First-principles data

| crystal | space group | theory | remark | result |
|---|---|---|---|---|
| Ni3Rh2Pt4 | C2/m | r²SCAN | - | K_0 237 GPa |
| Zn5Ga7 | C2/m | r²SCAN | - | volume per atom 16 Å^3/atom |
| Sr3HoRhO6 | R-3c | r²SCAN | - | holmium 5d occupation number per atom 1.3; centre of gravity of the occupied Ho 5d states with respect to the top of the valence band -3.43 eV; rhodium 4d occupation number per atom 7.3; centre of gravity of the occupied Rh 4d states with respect to the top of the valence band -2.38 eV; oxygen 2p occupation number per atom 5.1; centre of gravity of the occupied O 2p states with respect to the top of the valence band -2.94 eV |
| YScPd14 | P4/mmm | r²SCAN | - | interband part of Im ε(ω) at a photon energy of 0.5 eV 78; interband part of Im ε(ω) at a photon energy of 0.75 eV 62; interband part of Im ε(ω) at a photon energy of 1 eV 43; interband part of Im ε(ω) at a photon energy of 1.25 eV 29; interband part of Im ε(ω) at a photon energy of 1.5 eV 22; interband part of Im ε(ω) at a photon energy of 2 eV 18 |
| niobium pyrophosphate | P21 | r²SCAN | - | magnetic polarization J 0.083 T |
| Na3Sc3TeS8 | R-3m | r²SCAN | - | effective mass of holes in the a–b plane 0.76 m_0; c-axis hole mass m_h,c 6.1 m_0 |
| Ba6PdAgAu2 | R3 | r²SCAN | metallic, and in good metals electrons carry most of the heat | B/G ratio 2.20; longitudinal speed of sound 2.35 km/s; transverse sound velocity 1.25 km/s; mean sound velocity v_m 1.40 km/s; Debye temp. 118 K; minimum lattice thermal conductivity κ_min 0.22 W/(m·K) |
| Hf4Zr | R-3m | r²SCAN | - | computed E_gap with SO coupling 0.00 eV |
| C7H15F6N2O2P | P21 | r²SCAN+rVV10 | - | oxygen 2p occupation number per atom 4.5; centre of gravity of the occupied O 2p states with respect to the top of the valence band -3.60 eV; nitrogen 2p occupation number per atom 3.3; centre of gravity of the occupied N 2p states with respect to the top of the valence band -3.99 eV; fluorine 2p occupation number per atom 5.6; centre of gravity of the occupied F 2p states with respect to the top of the valence band -4.55 eV |
| Sc2Ru2Al | Immm | r²SCAN | - | bulk resistivity times mean free path along the axis where the product is largest 16.7 ×10⁻¹⁶ Ω m² |
| Ca2NiP2 | C2/m | r²SCAN | - | interband part of Im ε(ω) at a photon energy of 3 eV 8.0; interband part of Im ε(ω) at a photon energy of 5 eV 6.1 |
| Pd9AuIn2 | P4/mmm | r²SCAN | - | volume per atom 16 Å^3/atom |